First-principles data

With LAK on r²SCAN geometries, we obtain for a Ga atom (bonded to 5 O; 3.24 Å from the defect) at an O vacancy (charge 0; the missing O was bonded to 2 Ga and 1 Zn; nearest metals Ga at 2.3 Å, Zn at 2.7 Å, Ga at 3.1 Å, Ga at 3.2 Å and Zn at 3.5 Å) in am-InGaZnO₄ (remark: such values missed their lab check; a learned potential made the glass; includes a lasting rearrangement of the glass; the sign means little, as η is near 1) a gallium-71 quadrupolar coupling C_Q of 11.0 MHz.
Calculations on a Ga atom (bonded to 5 O; to 4 O without the defect; 2.66 Å from the defect) at interstitial H (charge +1; as a hydroxyl; nearest metals In at 2.7 Å, Ga at 2.7 Å, In at 2.7 Å, Ga at 2.8 Å and In at 2.9 Å) in amorphous InGaO_x (In/Ga = 1/1) with LAK on r²SCAN geometries (remark: such values missed their lab check; a learned potential made the glass; includes a lasting rearrangement of the glass) yield a gallium-71 quadrupolar coupling C_Q of -11.7 MHz.
Calculations on a Ga atom (bonded to 4 O; 3.73 Å from the defect) at interstitial H (charge +1; as a hydroxyl; nearest metals Ga at 2.5 Å, Ga at 2.6 Å, In at 2.7 Å, Ga at 2.7 Å and In at 2.9 Å) in amorphous InGaO_x (In/Ga = 1/2) with HSE06 on r²SCAN geometries (remark: such values missed their lab check; a learned potential made the glass; includes a lasting rearrangement of the glass) yield a gallium-71 quadrupolar coupling C_Q of 20.2 MHz.
With HSE06 on r²SCAN geometries, we obtain for a Ga atom (bonded to 4 O at 1.79 to 1.93 Å) in amorphous multicomponent oxide with In, Ga and Zn cations in a mole ratio of 1:3:2 (undefected host, quenched structure no. 3) (remark: such values missed their lab check; a learned potential made the glass) a gallium-71 quadrupolar coupling C_Q of -22.9 MHz.
With LAK on r²SCAN geometries, we obtain for a Ga atom (bonded to 6 O; 3.78 Å from the defect) at an O vacancy holding one H (charge +1; as H on metal; the missing O was bonded to 2 In and 1 Ga; nearest metals Ga at 1.7 Å, In at 2.1 Å, In at 3.3 Å, In at 3.5 Å and Ga at 3.6 Å) in amorphous multicomponent oxide with In, Ga and Zn cations in a mole ratio of 2:3:1 (remark: such values missed their lab check; a learned potential made the glass) a gallium-71 quadrupolar coupling C_Q of 5.2 MHz.
With DFT-r2SCAN, we obtain for a Ga atom (bonded to 4 O; 3.86 Å from the defect) at interstitial H (charge -1; as H on metal; nearest metals Ga at 1.6 Å, Zn at 2.0 Å, In at 2.7 Å, Zn at 3.0 Å and Zn at 3.3 Å) in amorphous In-Ga-Zn oxide (In:Ga:Zn = 4:2:3) (remark: such values missed their lab check; a learned potential made the glass; usually not the lowest form at this charge) a gallium-71 quadrupolar coupling C_Q of 9.9 MHz and an EFG tensor asymmetry of 0.41.
With DFT-r2SCAN, we obtain for a Ga atom (bonded to 5 O; 3.95 Å from the defect) at an O vacancy holding one H (charge -1; as H on metal; the missing O was bonded to 2 In and 1 Zn; nearest metals In at 2.0 Å, Zn at 2.3 Å, In at 2.5 Å, Ga at 2.8 Å and Ga at 3.4 Å) in amorphous multicomponent oxide with In, Ga and Zn cations in a mole ratio of 3:2:1 (remark: such values missed their lab check; a learned potential made the glass; it may ionize in a larger cell; metals trap two of the electrons, and in HSE06 such forms are almost never as stable as charge +1) a gallium-71 quadrupolar coupling C_Q of 14.5 MHz and an EFG tensor asymmetry of 0.61.
With DFT-r2SCAN, we obtain for a Ga atom (bonded to 5 O; to 4 O without the defect; 3.86 Å from the defect) at interstitial H (charge -1; as a hydroxyl; nearest metals Ga at 2.4 Å, In at 2.6 Å, Zn at 2.7 Å, In at 2.7 Å and In at 2.9 Å) in amorphous In-Ga-Zn oxide (In:Ga:Zn = 3:1:2) (remark: such values missed their lab check; a learned potential made the glass; metals trap two of the electrons, and in HSE06 such forms are almost never as stable as charge +1; includes a lasting rearrangement of the glass) a gallium-71 quadrupolar coupling C_Q of 10.3 MHz and an EFG tensor asymmetry of 0.64.
Calculations on a Ga atom (bonded to 4 O; 3.02 Å from the defect) at an O vacancy holding one H (charge +1; as H on metal; the missing O was bonded to 2 Ga and 2 Zn; nearest metals Ga at 1.9 Å, Zn at 2.1 Å, Zn at 2.5 Å, Ga at 3.0 Å and Zn at 3.1 Å) in amorphous multicomponent oxide with In, Ga and Zn cations in a mole ratio of 1:3:6 with LAK on r²SCAN geometries (remark: such values missed their lab check; a learned potential made the glass) yield a gallium-71 quadrupolar coupling C_Q of 21.7 MHz.
Calculations on a Ga atom (with a share of the trapped electrons; neighbours O at 1.88, 1.90 and 1.92 Å; nearest metal In at 2.59 Å; 2.57 Å from the defect) at an O vacancy holding one H (charge -1; as H on metal; the missing O was bonded to 2 Ga and 1 Zn; nearest metals Zn at 1.7 Å, Ga at 1.8 Å, Ga at 2.6 Å, Zn at 2.9 Å and In at 3.2 Å) in amorphous multicomponent oxide with In, Ga and Zn cations in a mole ratio of 2:1:2 with DFT-r2SCAN (remark: such values missed their lab check; a learned potential made the glass; it may ionize in a larger cell; metals trap two of the electrons, and in HSE06 such forms are almost never as stable as charge +1; includes a lasting rearrangement of the glass) yield a gallium-71 quadrupolar coupling C_Q of -19.5 MHz and an EFG tensor asymmetry of 0.48.
Calculations on a Ga atom (bonded to 4 O; 2.48 Å from the defect) at interstitial H (charge -1; as a hydroxyl; nearest metals Ga at 2.5 Å, Zn at 2.7 Å, In at 2.7 Å, Zn at 3.1 Å and In at 3.2 Å) in amorphous multicomponent oxide with In, Ga and Zn cations in a mole ratio of 4:1:1 with DFT-r2SCAN (remark: such values missed their lab check; a learned potential made the glass; it may ionize in a larger cell; metals trap two of the electrons, and in HSE06 such forms are almost never as stable as charge +1) yield a gallium-71 quadrupolar coupling C_Q of 21.7 MHz and an EFG tensor asymmetry of 0.68.
Calculations on a Ga atom (bonded to 4 O; 2.56 Å from the defect) at interstitial H (charge -1; as H on metal; nearest metals Ga at 1.6 Å, Ga at 2.3 Å, Ga at 2.6 Å, Ga at 2.7 Å and Ga at 3.1 Å) in am-Ga₂O₃ with HSE06 on r²SCAN geometries (remark: such values missed their lab check; a learned potential made the glass; usually not the lowest form at this charge; includes a lasting rearrangement of the glass) yield a gallium-71 quadrupolar coupling C_Q of -7.5 MHz.